SrNiO3 [Pm-3m] by r²SCAN → volumetric mass density 5.89 g/cm³, cohesive energy of the solid 4.74 eV atom⁻¹, Fermi-level density of states 0.84 per eV per atom